{"formula": "Ge9Si", "sg": "R3m", "case": "neutral Ge vacancy (site 5 of 9), 40-atom cell, Si-rich", "xc": "r²SCAN", "remark": "doubtful: it includes the strain energy of another functional's geometry", "ΔE_f [eV]": 2.68}
{"formula": "HfWO4", "sg": "P4/mmm, no. 123", "case": "neutral vacant tungsten site, 24-site supercell, all Δμ = 0 relative to the elemental phases", "xc": "PBEsol", "ΔE_f [eV]": -1.01}
{"formula": "NbWS2Te2", "sg": "P-6m2, no. 187", "case": "neutral antisite tungsten on the tellurium sublattice, 24-site supercell, all Δμ = 0 relative to the elemental phases", "xc": "rev-vdW-DF2", "ΔE_f [eV]": 2.70}
{"formula": "WSSe", "sg": "P3m1, no. 156", "case": "neutral antisite selenium on the sulfur sublattice (site 3 of 4), 36-site supercell, all Δμ = 0 relative to the elemental phases", "xc": "PBE+D3(BJ)", "ΔE_f [eV]": 0.53}
{"formula": "MgCdZn4O6", "sg": "P3m1", "case": "neutral Mg-on-Zn antisite (site 4 of 4), 36-atom cell, from the pure elements", "xc": "LDA", "remark": "doubtful: it includes the strain energy of another functional's geometry", "ΔE_f [eV]": -2.18}
{"formula": "Ga3SbAs2", "sg": "P3m1, no. 156", "case": "neutral vacant gallium site (site 1 of 6), 48-site supercell, all Δμ = 0 relative to the elemental phases", "xc": "PET-OMat-S (machine-learned potential)", "ΔE_f [eV]": 2.71}
{"formula": "SnGeSi4", "sg": "P-1, no. 2", "case": "neutral antisite silicon on the germanium sublattice, 36-site supercell, all Δμ = 0 relative to the elemental phases", "xc": "r²SCAN", "remark": "doubtful: it includes the strain energy of another functional's geometry", "ΔE_f [eV]": 0.03}
{"formula": "ordered Zr0.5Ti0.5SeTe", "sg": "P2/m, no. 10", "case": "neutral vacant zirconium site, -0.8% biaxial strain in the (001) plane of the ordered structure, 24-atom supercell, referenced to the pure elements", "xc": "PBE+D3(BJ)", "ΔE_f [eV]": 4.70}
{"formula": "GaAl3O6", "sg": "R3", "case": "neutral O vacancy (site 1 of 2), 40-atom cell, from the pure elements", "xc": "MACE-MPA-0 (machine-learned potential)", "ΔE_f [eV]": 7.47}
{"formula": "alpha-Pt2Si", "case": "neutral antisite platinum on the silicon sublattice, 24-atom supercell, Si-rich conditions", "xc": "MACE-MPA-0 (machine-learned potential)", "remark": "doubtful", "ΔE_f [eV]": 4.68}
{"formula": "NaCl-type MgSe", "case": "neutral copper interstitial, 54-atom supercell, Se-rich conditions", "xc": "LDA", "remark": "doubtful: it includes the strain energy of another functional's geometry", "ΔE_f [eV]": 2.11}
{"formula": "ordered HfGe0.5Si0.5Te", "sg": "P-4m2, no. 115", "case": "neutral antisite silicon on the tellurium sublattice, 24-site supercell, all Δμ = 0 relative to the elemental phases", "xc": "r²SCAN", "remark": "doubtful: it relaxed to a cell whose proportions differ from the given one's by over 8%", "ΔE_f [eV]": 2.16}